Calculated properties

[TM] rhombohedral moly disulfide (space group R-3m, rhombohedral): electronic DOS in a window of about ±0.4 eV centered on the Fermi energy = 0.460 states/eV per atom
[LAK] Ti2MoWGe4Si4 (space group C222): electronic DOS in a window of about ±0.4 eV centered on the Fermi energy = 0.316 states/eV per atom
[DFT (PBEsol)] tetragonal Ti5S4 (space group I4/m, tetragonal): electronic DOS in a window of about ±0.4 eV centered on the Fermi energy = 0.731 states/eV per atom, Hill-averaged shear modulus GH = 55.38 GPa, E_VRH = 141.3 GPa, elastic stiffness constant C11 = 155.9 GPa, elastic stiffness constant C12 = 97.47 GPa, elastic stiffness constant C13 = 57.93 GPa
[DFT-LDA] tetragonal Au2CuAgIn8 (space group I4/mmm, tetragonal): electronic DOS in a window of about ±0.4 eV centered on the Fermi energy = 0.341 states/eV per atom
[r2SCAN meta-GGA] rhombohedral Ge2Si3C2 (space group R3m, rhombohedral), at 2 GPa: electronic DOS in a window of about ±0.4 eV centered on the Fermi energy = 0.132 states/eV per atom
[DFT (PBEsol)] Ba2Cd2Cu4ZnHg (space group C222): electronic DOS in a window of about ±0.4 eV centered on the Fermi energy = 0.515 states/eV per atom, Hill-averaged shear modulus GH = 17.07 GPa, E_VRH = 46.50 GPa, max. Γ phonon freq. (computed cell) = 175.3 cm-1, mixing energy relative to BaCdCu2Zn and BaCdCu2Hg in the I-4m2 structure = -1.314 meV per atom, νH = 0.362
[DFT (PBEsol)] Sc3HfZr2Ni6 (space group C2/m), +2% biaxial strain in the (001) plane, other dimensions held: electronic DOS in a window of about ±0.4 eV centered on the Fermi energy = 0.904 states/eV per atom, E(ε) − E(0) = 10.99 meV per atom, ⟨σ∥⟩ (tension positive) = 5.338 GPa
[N12-SX] V2CAs2 (space group C2/m): electronic DOS in a window of about ±0.4 eV centered on the Fermi energy = 0.432 states/eV per atom
[SG4] monoclinic W6AlGa2C3 (space group Cm, monoclinic): electronic DOS in a window of about ±0.4 eV centered on the Fermi energy = 0.595 states/eV per atom, mixing energy relative to W2GaC and W2AlC in the R3m structure = 3.714 meV per atom
[r2SCAN meta-GGA] trigonal Ga2GeSb2Te7 (space group P-3m1, trigonal), in the Sc2GeSb2Te7 lattice (remark: doubtful): electronic DOS in a window of about ±0.4 eV centered on the Fermi energy = 0.296 states/eV per atom
[BEEF-vdW] tetragonal W4Nb7Mo (space group I4/mmm, tetragonal), in the Ta4Nb7Mo lattice: electronic DOS in a window of about ±0.4 eV centered on the Fermi energy = 0.948 states/eV per atom
[SG4] tetragonal WMnCoGa (space group I4/mmm, tetragonal): electronic DOS in a window of about ±0.4 eV centered on the Fermi energy = 0.820 states/eV per atom